Q: What does r2SCAN+rVV10 give for Rb2CsGe2I7 [C2/m]?
A: The formation energy from the elements is -1.03 eV per atom.

Task: estimate the r2SCAN+U result for CeKCs2Br6 [Fm-3m].
Answer: formation energy from the elements -2.13 eV per atom

Task: estimate the r2SCAN+rVV10 result for AsTe [C2].
Answer: formation energy from the elements 0.09 eV per atom

Q: What does r2SCAN+rVV10 give for AuRbSeS2 [C2/c]?
A: The formation energy from the elements is -0.53 eV per atom.

Task: estimate the r2SCAN result for AlFePt2 [I4/mmm].
Answer: formation energy from the elements -0.69 eV per atom

Task: estimate the r2SCAN result for Y2Ba3F12 [P4/mbm].
Answer: formation energy from the elements -4.33 eV per atom

Task: estimate the r2SCAN result for MoBeN2 [P6_3mc].
Answer: formation energy from the elements -0.86 eV per atom

Q: What does r2SCAN give for Zn2SrGe2 [P4/nmm]?
A: The formation energy from the elements is -0.42 eV per atom.

Q: What does r2SCAN+rVV10 give for Fr2AgSbI6 [Fm-3m]?
A: The formation energy from the elements is -0.94 eV per atom.

Q: What does r2SCAN+rVV10 give for HfTeS4 [P2/m]?
A: The formation energy from the elements is -0.86 eV per atom.

Task: estimate the r2SCAN result for Sc2Pt3Si5 [Cmc21].
Answer: formation energy from the elements -0.86 eV per atom

Q: What does r2SCAN+rVV10 give for C5H8O4 [C2/c]?
A: The formation energy from the elements is -0.64 eV per atom.